DFT results

At the DFT-r2SCAN level, BiAsS$_{3}$ [Pnma, No. 62] shows a volume per atom of 25.3 Å3/atom.
Measurements on BaB6 (Pm-3m) find a formation enthalpy of -79.6 kcal/mol (298 K). At the DFT-r2SCAN level, BaB6 [Pm-3m] shows a ΔH$_{f}$ of -0.48 eV atom⁻¹.
At the DFT-r2SCAN level, ScHfSb [P4/nmm, No. 129] shows a r.m.s. velocity on the Fermi surface of 3.49 10⁵ m/s, an a-axis plasma frequency of 3.94 eV, a b-axis plasma energy ħω_p of 3.94 eV and a plasma frequency along the c axis of 2.09 eV.
At the DFT-r2SCAN level, Fe$_{7}$GaAl$_{4}$ [Cm, No. 8] shows a shear modulus G of 42 GPa and an elastic modulus of 113 GPa.
According to DFT-r2SCAN, RbLaO2 [R-3m] has a ΔH$_{f}$ of -2.83 eV atom⁻¹.
According to DFT-r2SCAN, LaY$_{2}$Co [Pnma, No. 62] has a net magnetic moment μ of 0.05 μB per atom.
At the Boltzmann equation in r2SCAN+rVV10 level, SrBi$_{2}$Te$_{4}$ [R-3m, No. 166] shows a proportion of κ$_{L}$ due to wave-like phonon tunnelling at 300 K (Boltzmann equation, r2SCAN) of 5.72 %, a κ$_{L}$,max/κ$_{L}$,min at 300 K (r2SCAN, BTE) of 2.88, a lattice thermal conductivity along the least conductive direction at 300 K (BTE, r2SCAN) of 0.82 W m-1 K-1, an average phonon linewidth-to-frequency ratio at 300 K from the Boltzmann transport equation with r2SCAN of 1.85 % and a r2SCAN BTE lattice thermal conductivity at 300 K, averaged over x, y and z of 1.86 W m-1 K-1.
According to r2SCAN, on the structure from r2SCAN+rVV10, BaB$_{2}$Se$_{6}$ [Cmce, No. 64] has an ε$_{∞}$ (r2SCAN) of 5.92.
At the DFT-r2SCAN level, the (221) face of KCa$_{2}$LaF$_{8}$ [P4/mmm, No. 123] shows a surface formation energy of 0.52 J/m2.
At the DFT-r2SCAN level, the (20-21) surface of Ru3Os [P63/mmc] shows a surface formation energy of 3.31 J/m2.
According to r2SCAN with independent particles and r2SCANh's gap, Cu2HgGeSeS3 [Cm] (gap: own, wavelength: 589, thickness: 500) has a polarization anisotropy of the absorption onset of 0.04 eV, a linear absorption coefficient at a wavelength of 589 nm of 11.76 per μm, a theoretical maximum solar cell efficiency for a film 500 nm thick of 27.0 % and a high-frequency dielectric constant ε$_{∞}$ in the independent-particle approximation of 9.33.
At the DFT-r2SCAN level, LaHfN$_{2}$ [R-3m, No. 166] shows a bulk modulus B$_{0}$ of 195 GPa.
At the DFT-r2SCAN level, trinickel diarsenide [P-4m2, No. 115] shows a net magnetic moment μ of 0.00 μB per atom.
According to DFT-r2SCAN, the (011) surface of Gd2InSbO7 [Imma] (remark: may be polar) has a surface formation energy of 1.33 J/m2.
According to DFT-r2SCAN, Gd$_{2}$Os$_{3}$Al [P6$_{3}$/mmc, No. 194] has a max. atomic moment of 7.20 Bohr magnetons, a magnetisation μ$_{0M}$ of 1.35 T and a magnitude of the spin polarisation of the Fermi-level density of states of 38 %.
At the DFT-r2SCAN level, Sr$_{4}$V$_{4}$O$_{11}$ [Cmmm, No. 65] shows a volume per atom of 12.1 Å3/atom.